Computed values

Y4AuPTe2 [P2/m]; r²SCAN+rVV10; shortest Y–P bond length: 2.83 Å; shortest Y–Au bond length: 2.89 Å; shortest Y–Te bond length: 3.08 Å
ordered LiTa0.5Nb0.5RuGe [P-4m2, No. 115]; r²SCAN; shortest Li–Ge bond length: 2.63 Å; shortest Li–Nb bond length: 2.63 Å; shortest Ru–Ge bond length: 2.63 Å; shortest Ta–Ru bond length: 2.63 Å
RaPaO2N [P4/mmm, No. 123]; r²SCAN; shortest Pa–N bond length: 2.18 Å; shortest Pa–O bond length: 2.25 Å; shortest Ra–O bond length: 3.14 Å
Ti2PtN [Cmcm, No. 63]; r²SCAN; shortest Ti–N bond length: 2.03 Å; shortest Ti–Pt bond length: 2.64 Å
Na3IrH6 [Pnma]; r²SCAN; shortest Ir–H bond length: 1.66 Å; shortest Na–H bond length: 2.13 Å
YbCmSe3 [Cmcm, No. 63]; r²SCAN+rVV10; shortest Yb–Se bond length: 2.73 Å; Cm–Se nearest-neighbor distance: 2.88 Å
RbMn(SeO4)2 [P-1, No. 2]; r²SCAN; shortest Se–O bond length: 1.61 Å; shortest Mn–O bond length: 1.91 Å; shortest Rb–O bond length: 2.94 Å
Sr2CdIrO6 [P21/c, No. 14]; r²SCAN; shortest Ir–O bond length: 1.93 Å; shortest Cd–O bond length: 2.25 Å; shortest Sr–O bond length: 2.49 Å
NbIrZn2 [F-43m, No. 216]; r²SCAN; shortest Ir–Zn bond length: 2.68 Å; shortest Nb–Ir bond length: 2.68 Å; shortest Nb–Zn bond length: 2.68 Å
Pd3Cu2In2 [C2/m, No. 12]; r²SCAN; smallest copper–copper separation d_min: 2.43 Å; shortest Cu–In bond length: 2.65 Å; shortest Pd–Cu bond length: 2.69 Å
Ra2RhNbO6 [Fm-3m, No. 225]; r²SCAN; shortest Nb–O bond length: 2.01 Å; shortest Rh–O bond length: 2.09 Å; shortest Ra–O bond length: 2.90 Å
La2Zn5Ga3 [Ibam, No. 72]; r²SCAN; shortest Zn–Ga bond length: 2.49 Å; shortest La–Ga bond length: 3.26 Å